Q: What does MACE-MPA-0 (machine-learned potential) give for the sodium lanthanum hafnium oxide NaLaHf2O6 [Imm2, orthorhombic]?
A: The highest zone-centre vibration of the computed cell is 764.0 cm⁻¹.

Q: What does PET-OMAD-S (machine-learned potential) give for neutral Va_Sb (4-fold site) in lanthanum silver antimonide LaAgSb2 [P4/nmm, tetragonal] (32-atom cell, from the pure elements)?
A: The formation energy is 1.55 eV.